Calculations on Al6VTa (space group Amm2) with BEEF-vdW yield a density of states N(E) averaged over approximately E_F ± 0.4 eV of 0.235 states/eV per atom. With HISS, we obtain for SiTe2 (space group Pa-3) (+1.6% uniaxial strain along [111]) a density of states N(E) averaged over approximately E_F ± 0.4 eV of 0.443 states/eV per atom. Calculations on InSb4Se7 (space group P-3m1) with optPBE-vdW yield a density of states N(E) averaged over approximately E_F ± 0.4 eV of 0.250 states/eV per atom. With r2SCAN+SOC, we obtain for Ru12YB6 (space group R-3m) a density of states N(E) averaged over approximately E_F ± 0.4 eV of 0.686 states/eV per atom.